Simulation summary

a (001) superlattice of perovskite CaTiO3 and CaZrO3, 1 and 1 cation planes in turn, stress-free, space group P21 / r²SCAN+rVV10 (remark: not checked against measurements) / CN_eff(Ti) 5.5 / largest Ti displacement magnitude u_max from ideal positions 0.13 Å / average Zr–ligand bond length 2.080 Å / minimum bond length around Zr 2.063 Å / CN_eff(Zr) 6 / largest Zr displacement magnitude u_max from ideal positions 0.02 Å
polar orthorhombic (Pca21) Hf0.5Zr0.5O2 with Ti on 12.5% of the cation sites, clamped to the polar phase's (111) plane at -2% biaxial strain, in its own lowest orientation, one quasi-random Hf14Zr14Ti4O64 cell / r²SCAN+rVV10 / CN_eff(Ti) 6.3 / mean bond distance of Ti to its bonded neighbours 2.015 Å / CN_eff(Hf) 6.8 / mean bond distance of Hf to its bonded neighbours 2.114 Å / CN_eff(Zr) 6.7 / mean bond distance of Zr to its bonded neighbours 2.127 Å
CaTiO3 (perovskite, 8 f.u. cell, 1 Ce in place of Ti), zero-stress equilibrium geometry, P1 symmetry / r²SCAN+rVV10 (remark: not checked against measurements) / CN_eff(Ti) 5.5 / largest Ti displacement magnitude u_max from ideal positions 0.15 Å / average Ce–ligand bond length 2.184 Å / minimum bond length around Ce 2.170 Å / CN_eff(Ce) 6 / largest Ce displacement magnitude u_max from ideal positions 0.05 Å